Calculated properties

r2SCAN+rVV10 gives the (010) surface of BaBeS2 (P21/c) a γ_surf of 0.47 J/m². r2SCAN+rVV10 gives I1 La2 Ni2 (P63/mmc) a heat of formation of -0.77 eV atom⁻¹.